With DD-r²SCANH, we obtain for Rb2TeO2F4 in I4/m a calculated energy band gap of 8.5 eV.

Calculations on Br₆K₂LiSc in No. 87 (+1.5% isotropic strain within the (001) plane) with HSE06 yield a V/N of 31 Å^3/atom.

Calculations on Mo₂S₂Te₄W in No. 156 (uniaxial strain ε = +1% along [112̄0]) with r²SCAN+D3(BJ) yield an E_strained − E_unstrained of 1.034 meV atom⁻¹ and a uniaxial normal stress (compression negative) of 1.481 GPa.

With PBEsol, we obtain for ordered Mg₀.₅Zn₀.₂₅Cd₀.₂₅O in No. 2 an absorption edge at α = 10 μm⁻¹ of 3.228 eV, a reflectivity at 589 nm of 15.01 %, a refractive index n (λ = 589 nm) of 2.265, an extinction coefficient κ (λ = 589 nm) of 0.006, a refractive index n (λ = 193 nm) of 1.994 and an extinction coefficient κ (λ = 193 nm) of 0.799.

With mBEEF, we obtain for Zr2VS2Se4 in P3m1 a magnetic moment per atom of 0.1 μB per atom.

With DSH, we obtain for ordered MgSn₀.₅Si₀.₅N₂ in No. 82 (-1.5% isotropic strain within the (001) plane) a calculated energy band gap of 4.2 eV.

Calculations on Na₂O₄ScTi in No. 10 with SevenNet-0 (machine-learned potential) yield a V/N of 12 Å^3/atom.

Calculations on Co₂NiPt in No. 51 (2 GPa) with r2SCAN yield a magnetic moment per atom of 1.2 μB per atom.

With PET-OMAD-S (machine-learned potential), we obtain for ordered Mg₀.₅Zn₀.₅O in No. 156 (uniaxial strain ε = -3% along [112̄0]) an E_strained − E_unstrained of 4.125 meV atom⁻¹ and a uniaxial normal stress (compression negative) of -3.790 GPa.

Calculations on Ba₂PbSrTe₄ in No. 10 (in the unit cell of Ba₂SrCaTe₄) with PBEsol yield a bulk modulus K of 38 GPa.

Calculations on GeIn₂Te₄ in No. 119 with LDA yield a mean density of states in a window of roughly ±0.2 eV centred on EF of 0.631 states/eV per atom.

With r2SCAN, we obtain for Nb₂Ti₃V₂ in No. 12 a mean density of states in a window of roughly ±0.2 eV centred on EF of 1.402 states/eV per atom.